Calculated properties

NbMo5 [Cmmm]
functional: r2SCAN
remark: metallic, and in good metals electrons carry most of the heat
electronic thermal conductivity LσT at 300 K (Wiedemann–Franz): 130 W/(m K)
Pugh's ratio B/G: 2.24
longitudinal speed of sound: 6.41 km/s
sound velocity vT (shear mode): 3.39 km/s
average sound speed v_avg: 3.79 km/s
θD: 448 K
κ_min: 1.2 W/(m K)

Mg3Pd2In4 [C2/m]
functional: r2SCAN
free-carrier plasma frequency: 5.79 eV
rms band velocity at the Fermi level: 8.93 ×10⁵ m/s
bulk resistivity × electron mean free path: 14.1 ×10⁻¹⁶ Ω m²
ωp,min: 4.67 eV
maximum plasma frequency: 6.63 eV
resistivity–mean free path product along the best axis: 11.6 ×10⁻¹⁶ Ω m²

Co3PtN [Pm-3m]
functional: r2SCAN
volume per atom: 10.9 Å³/atom

YRuAl5 [P4/mmm]
functional: r2SCAN
free-carrier plasma frequency: 4.71 eV
rms band velocity at the Fermi level: 6.94 ×10⁵ m/s
bulk resistivity × electron mean free path: 15.6 ×10⁻¹⁶ Ω m²
ωp,min: 4.06 eV
maximum plasma frequency: 5.01 eV
resistivity–mean free path product along the best axis: 13.6 ×10⁻¹⁶ Ω m²

Ti7TaN8 [Fm-3m]
functional: r2SCAN
NN Ti–N separation: 2.11 angstrom
NN Ta–N separation: 2.14 angstrom

BaErCuS3 [Cmcm]
functional: r2SCAN
CBM effective mass: 0.58 m₀

MgAu12In3 [P4/mmm]
functional: r2SCAN
absorption cross section per particle volume (C_abs/V) for a small sphere immersed in water, 400 to 700 nm: 24 μm²/μm³
absorption cross section per particle volume (C_abs/V) for a small sphere immersed in water, 700 to 1350 nm: 2.5 μm²/μm³

Ba2Pd7 [R-3m]
functional: r2SCAN
elastic tensor component C11: 134 GPa
elastic tensor component C12: 80.0 GPa
elastic tensor component C13: 74.2 GPa
elastic tensor component C33: 159 GPa
elastic tensor component C44: 39.2 GPa
elastic tensor component C14: 3.2 GPa